{"formula": "Co(H2PO4)2·2H2O", "sg": "P21/c, no. 14", "xc": "r2SCAN+U+rVV10", "hole mass 14° off [10−1] [m₀]": 14, "hole eff. mass (b direction) [m₀]": 18, "hole mass 18° off [101] [m₀]": 38}
{"formula": "TlReF6", "sg": "C2/m, no. 12", "xc": "r2SCAN", "hole effective mass at 3 degrees from the crystallographic a direction [m₀]": 3.6, "effective mass of holes at 3° to the ab-plane normal [m₀]": 4.1, "hole eff. mass (b direction) [m₀]": 46}
{"formula": "Cs2ZrBr4F2", "sg": "C2/m, no. 12", "xc": "r2SCAN+rVV10", "hole eff. mass (b direction) [m₀]": 2.1, "hole effective mass mh* at 11° from the (100) normal [m₀]": 2.2, "valence-band hole effective mass at an angle of 11° to c [m₀]": 5.4}
{"formula": "V2WO8", "sg": "Cm, no. 8", "xc": "r2SCAN", "mh* along c [m₀]": 1.2, "hole eff. mass (b direction) [m₀]": 3.0, "mh* along a [m₀]": 13}
{"formula": "MnGa2Br8", "sg": "C2/m, no. 12", "xc": "r2SCAN+U+rVV10", "hole mass 17° off [10−1] [m₀]": 5.0, "hole eff. mass (b direction) [m₀]": 18}
{"formula": "Na4LiVCl8", "sg": "Cmmm, no. 65", "xc": "r2SCAN+U", "hole eff. mass (b direction) [m₀]": 6.6, "mh* along a [m₀]": 11, "mh* along c [m₀]": 16}
{"formula": "calcium hafnium oxide (CaHfO3)", "sg": "I4/mcm, no. 140", "xc": "r2SCAN", "hole effective mass mh* in the (001) plane [m₀]": 0.77}
{"formula": "TlCuNpTe3", "sg": "Cmcm, no. 63", "xc": "r2SCAN+rVV10", "mh* along a [m₀]": 0.96, "hole eff. mass (b direction) [m₀]": 1.0, "mh* along c [m₀]": 3.1}
{"formula": "KBiGeO4", "sg": "P21/m, no. 11", "xc": "r2SCAN", "hole eff. mass (b direction) [m₀]": 2.5, "hole effective mass at 2 degrees from the crystallographic a direction [m₀]": 2.7, "effective mass of holes at 2° to the ab-plane normal [m₀]": 31}
{"formula": "Bi3O4F", "sg": "C2", "xc": "r2SCAN", "mh* along c [m₀]": 1.3, "hole eff. mass (b direction) [m₀]": 3.6, "hole effective mass perpendicular to the bc plane [m₀]": 17}
{"formula": "C13H10O3S4", "sg": "P-1, no. 2", "xc": "r2SCAN+rVV10", "hole mass 23° off [1−10] [m₀]": 3.0, "hole mass 17° off [110] [m₀]": 4.0, "effective mass of holes at 19° to the ab-plane normal [m₀]": 16}
{"formula": "Cu2ScInO4", "sg": "P-3m1", "xc": "r2SCAN", "hole effective mass mh* in the (001) plane [m₀]": 2.0, "mh* along c [m₀]": 8.0}
{"formula": "Rb4Y3PuO8", "sg": "R-3m", "xc": "r2SCAN", "hole effective mass mh* in the (001) plane [m₀]": 28, "mh* along c [m₀]": 39}
{"formula": "K2In2SnO6", "sg": "C2/m, no. 12", "xc": "r2SCAN", "hole eff. mass (b direction) [m₀]": 1.6, "hole effective mass mh* at 3° from the (100) normal [m₀]": 7.1, "valence-band hole effective mass at an angle of 3° to c [m₀]": 23}
{"formula": "dipotassium trisulfide (K2S3)", "sg": "Cmc21, no. 36", "xc": "r2SCAN+rVV10", "mh* along c [m₀]": 2.5, "mh* along a [m₀]": 3.2, "hole eff. mass (b direction) [m₀]": 8.4}
{"formula": "C16H14N2O10", "sg": "P-1", "xc": "r2SCAN+rVV10", "hole mass 3° off [1−10] [m₀]": 14}